First-principles data

crystal; symmetry; system; theory; remark; result
W2Nb2Ge3Si5; P4mm; -; SevenNet-l3i5 (machine-learned potential); -; ΔEf -0.3 eV/atom
Ga3AlPAs3; Pmm2; +1% biaxial strain in the (001) plane; r²SCAN+D4; -; volume 22 Å³ per atom
Y2HfIn3; P4/mmm; on the lattice of Sc2HfIn3; LDA; -; density of states within about 0.2 eV of the Fermi energy 0.847 states/eV per atom
Ta3AlC2; P63/mmc; at 16 GPa; r2SCAN; -; density of states within about 0.4 eV of the Fermi energy 0.140 states/eV per atom
triclinic ScPOTeSe2; P1; cell parameters taken from AlPOTeSe2; r2SCAN; without LO-TO splitting; highest Γ-point phonon frequency 920 1/cm
Cd2GeTe4; I-4; -; vdW-DF3-opt2; -; me* 0.06 m0
monoclinic Ta4NbW; C2/m; -; PET-MAD-S 1.6 (machine-learned potential); -; "G_VRH 39.04 GPa; VRH Young's modulus 107.2 GPa; maximum phonon frequency at Γ (simulation cell) 172.0 1/cm; ΔE_mix vs. C2/m Ta5W and C2/m Nb5W -7.633 meV/atom; VRH Poisson's ratio 0.373; longitudinal wave velocity of the polycrystalline aggregate 3.508 km s⁻¹"
monoclinic ZrSSe; P21/m; -; HSE06+D3; -; "unit-cell edge length a 6.202 Å; length of lattice vector b 3.721 Å; length of lattice vector c 6.432 Å; theoretical density 4.527 g/cc; average nearest-neighbor distance 2.591 Å; lattice angle β of the conventional cell 90.75 °"